crystal, space group, case, theory, isotropic ¹³C hyperfine coupling a [MHz], axial ¹³C hyperfine coupling b (A∥ = a + 2b) [MHz], net spin on the atom (in its Voronoi cell) [electrons]
C, Fd-3m, "Si on C's site next to interstitial C, charge +1, spin 1/2, about Cs symmetry, nucleus: C with 3 C at 1.52 to 1.53 Å and 1 Si at 1.76 Å, 4.04 Å from the atom with the most spin", DD-PBE0 on HSE06 geometries, 19.9, 2.99, 0.022